CaSiO3 (C2/c), ion: Bi3+
functional: r²SCAN with spin-orbit coupling, ΔSCF scaled to measurement
Bi³⁺ ¹S_0 → ³P_1 absorption energy: 4.30 eV